tetragonal Ga2InAg3Se6 (I-4) | Boltzmann equation in r²SCAN+rVV10 | Wigner coherence term as a fraction of the total lattice thermal conductivity at 300 K (r2SCAN, Boltzmann transport) 39.00 % | ratio of maximum to minimum directional lattice thermal conductivity at 300 K from the Boltzmann transport equation with the r2SCAN functional 1.18 | lowest directional κL at 300 K (r2SCAN, phonon BTE) 0.43 W/(m·K) | r2SCAN Boltzmann-equation mean phonon linewidth relative to frequency at 300 K 6.70 % | lattice thermal conductivity (κxx + κyy + κzz)/3 at 300 K (r2SCAN, BTE) 0.48 W/(m·K)
cubic PbSe2 (Pa-3) | hybrid DFT (HSE06) | calculated minimum direct energy gap 1.22 eV
cubic P4S6 (F-43m) | r²SCAN+rVV10 | mean atomic volume 25.8 Å3/atom
tetragonal MgCa4S5 (I4/m) | DFT (r2SCAN) | E_f -2.27 eV atom⁻¹